CsTl2I3 (P-3m1)
functional: DFT-PBEsol
min. optical phonon freq. at Γ (imag. as negative): 29.88 cm⁻¹
average high-frequency dielectric constant: 4.692
isotropically averaged refractive index n(λ → ∞): 2.166

AlTi4Ge (I422)
functional: PET-OMAD-S (machine-learned potential)
min. optical phonon freq. at Γ (imag. as negative): 87.48 cm⁻¹